Within r2SCAN, Lu2Fe17 [R-3m] is found to have a spontaneous volume magnetostriction ω<sub>s</sub> relative to the non-magnetic state of 16.38 % and a Σ<sub>M</sub> of 3.07 %.

ZrFeP [Pnma, no. 62] was studied in r2SCAN, where its spontaneous volume magnetostriction ω<sub>s</sub> relative to the non-magnetic state equals 5.43 % and its Σ<sub>M</sub> equals 3.13 %.

Within PBE, FeTlAs [P4/mmm, no. 123] is found to have a spontaneous volume magnetostriction ω<sub>s</sub> relative to the non-magnetic state of 3.00 % and a Σ<sub>M</sub> of 0.61 %.